{"formula": "isolated system of one neutral neon atom and one neutral indium atom", "case": "lowest electronic state found, relative to the separate atoms", "xc": "scalar-relativistic r2SCAN", "remark": "not checked against measurements", "two-body interaction energy at 0.2 Å separation [eV]": 8996.5, "two-body interaction energy at 0.25 Å separation [eV]": 5533.8, "two-body interaction energy at 0.3 Å separation [eV]": 3635.9, "two-body interaction energy at 0.35 Å separation [eV]": 2530.2, "two-body interaction energy at 0.4 Å separation [eV]": 1822.5, "two-body interaction energy at 0.45 Å separation [eV]": 1324.9}
{"formula": "isolated system of one neutral gallium atom and one neutral mercury atom", "case": "lowest electronic state found, relative to the separate atoms", "xc": "scalar-relativistic LDA", "remark": "not checked against measurements", "two-body interaction energy at 0.8 Å separation [eV]": 520.9, "two-body interaction energy at 0.9 Å separation [eV]": 322.6, "two-body interaction energy at 1 Å separation [eV]": 204.1, "two-body interaction energy at 1.1 Å separation [eV]": 128.8, "two-body interaction energy at 1.2 Å separation [eV]": 81.66, "two-body interaction energy at 1.3 Å separation [eV]": 51.79}
{"formula": "isolated system of one neutral phosphorus atom and one neutral tungsten atom", "case": "lowest electronic state found, relative to the separate atoms", "xc": "scalar-relativistic CCSD(T)", "remark": "not checked against measurements; lacks spin-orbit coupling, which matters here; less sure, as one determinant describes the pair poorly", "two-body interaction energy at 1.1 Å separation [eV]": 76.93}
{"formula": "isolated system of one neutral zirconium atom and one neutral cesium atom", "case": "lowest electronic state found, relative to the separate atoms", "xc": "scalar-relativistic PBE0", "remark": "not checked against measurements", "two-body interaction energy at 0.8 Å separation [eV]": 638.9, "two-body interaction energy at 0.9 Å separation [eV]": 412.6, "two-body interaction energy at 1 Å separation [eV]": 276.9, "two-body interaction energy at 1.1 Å separation [eV]": 189.5, "two-body interaction energy at 1.2 Å separation [eV]": 131.0, "two-body interaction energy at 1.3 Å separation [eV]": 91.30}
{"formula": "isolated system of one neutral helium atom and one neutral magnesium atom", "case": "lowest electronic state found, relative to the separate atoms", "xc": "scalar-relativistic Hartree-Fock", "remark": "not checked against measurements", "two-body interaction energy at 0.25 Å separation [eV]": 395.2, "two-body interaction energy at 0.3 Å separation [eV]": 272.9, "two-body interaction energy at 0.35 Å separation [eV]": 200.1, "two-body interaction energy at 0.4 Å separation [eV]": 154.2, "two-body interaction energy at 0.45 Å separation [eV]": 123.1, "two-body interaction energy at 0.5 Å separation [eV]": 99.81}
{"formula": "an isolated pair of neutral Sr and Pb atoms", "case": "lowest electronic state found, relative to the separate atoms", "xc": "scalar-relativistic CCSD(T)", "remark": "not checked against measurements", "two-body interaction energy at 0.45 Å separation [eV]": 5123.2, "two-body interaction energy at 0.5 Å separation [eV]": 3659.8, "two-body interaction energy at 0.6 Å separation [eV]": 2010.9, "two-body interaction energy at 0.7 Å separation [eV]": 1188.7, "two-body interaction energy at 0.8 Å separation [eV]": 723.3, "two-body interaction energy at 0.9 Å separation [eV]": 448.6}
{"formula": "isolated system of one neutral vanadium atom and one neutral rhodium atom", "case": "lowest electronic state found, relative to the separate atoms", "xc": "scalar-relativistic LDA", "remark": "not checked against measurements", "two-body interaction energy at 0.6 Å separation [eV]": 961.9, "two-body interaction energy at 0.7 Å separation [eV]": 527.7, "two-body interaction energy at 0.8 Å separation [eV]": 294.8, "two-body interaction energy at 0.9 Å separation [eV]": 169.8, "two-body interaction energy at 1 Å separation [eV]": 99.23, "two-body interaction energy at 1.1 Å separation [eV]": 56.96}
{"formula": "isolated system of one neutral chlorine atom and one neutral silver atom", "case": "lowest electronic state found, relative to the separate atoms", "xc": "scalar-relativistic LDA", "remark": "not checked against measurements", "two-body interaction energy at 0.25 Å separation [eV]": 8465.8, "two-body interaction energy at 0.3 Å separation [eV]": 5635.3, "two-body interaction energy at 0.35 Å separation [eV]": 3886.3, "two-body interaction energy at 0.4 Å separation [eV]": 2709.9, "two-body interaction energy at 0.45 Å separation [eV]": 1946.0, "two-body interaction energy at 0.5 Å separation [eV]": 1435.4}
{"formula": "isolated system of one neutral chlorine atom and one neutral zinc atom", "case": "lowest electronic state found, relative to the separate atoms", "xc": "scalar-relativistic MP2", "remark": "not checked against measurements", "two-body interaction energy at 0.2 Å separation [eV]": 9616.9, "two-body interaction energy at 0.25 Å separation [eV]": 5982.5, "two-body interaction energy at 0.3 Å separation [eV]": 3858.5, "two-body interaction energy at 0.35 Å separation [eV]": 2593.3, "two-body interaction energy at 0.4 Å separation [eV]": 1819.6, "two-body interaction energy at 0.45 Å separation [eV]": 1327.2}
{"formula": "isolated system of one neutral beryllium atom and one neutral tungsten atom", "case": "lowest electronic state found, relative to the separate atoms", "xc": "scalar-relativistic LDA", "remark": "not checked against measurements; lacks spin-orbit coupling, which matters here", "two-body interaction energy at 0.7 Å separation [eV]": 155.3, "two-body interaction energy at 0.8 Å separation [eV]": 92.97, "two-body interaction energy at 0.9 Å separation [eV]": 55.88, "two-body interaction energy at 1 Å separation [eV]": 33.84, "two-body interaction energy at 1.1 Å separation [eV]": 20.87, "two-body interaction energy at 1.2 Å separation [eV]": 13.29}
{"formula": "an isolated pair of neutral Ti atoms", "case": "lowest electronic state found, relative to the separate atoms", "xc": "scalar-relativistic r2SCAN", "remark": "not checked against measurements; r2SCAN's free Ti atom has a configuration that isn't the lowest in CCSD(T)", "two-body interaction energy at 1.4 Å separation [eV]": 5.823, "two-body interaction energy at 1.5 Å separation [eV]": 2.122, "two-body interaction energy at 1.6 Å separation [eV]": 0.060, "two-body interaction energy at 1.8 Å separation [eV]": -1.536}
{"formula": "isolated system of one neutral sodium atom and one neutral tin atom", "case": "lowest electronic state found, relative to the separate atoms", "xc": "scalar-relativistic r2SCAN", "remark": "not checked against measurements", "two-body interaction energy at 0.6 Å separation [eV]": 607.7, "two-body interaction energy at 0.7 Å separation [eV]": 372.4, "two-body interaction energy at 0.8 Å separation [eV]": 240.3, "two-body interaction energy at 0.9 Å separation [eV]": 154.6, "two-body interaction energy at 1 Å separation [eV]": 97.52, "two-body interaction energy at 1.1 Å separation [eV]": 62.01}